Simulation summary

According to r²SCAN+SOC, Sr₂CuIn₃ (#8) (fixed Sr₂AuIn₃ cell) has a near-Fermi-level density of states (DOS, window half-width ≈ 0.2 eV) of 0.506 states/eV per atom.